amorphous InGaZnO4 of low density (5.53 g/cm³), Zn atom (neighbours O at 1.93, 1.99, 2.02 and 2.14 Å; nearest metal Zn at 2.71 Å; 3.87 Å from the defect) at an O vacancy holding one H (charge 0; as H on metal; the missing O was bonded to 2 In and 1 Ga; nearest metals Ga at 1.7 Å, In at 2.6 Å, Ga at 2.9 Å, Zn at 3.2 Å and Ga at 3.5 Å) by DFT-r2SCAN (remark: a learned potential made the glass; it may ionize in a larger cell; this form is never the stable one in HSE06) → net s spin on the atom (in its PAW sphere) 0.005 electrons, net p spin on the atom (in its PAW sphere) 0.001 electrons, net d spin on the atom (in its PAW sphere) 0.003 electrons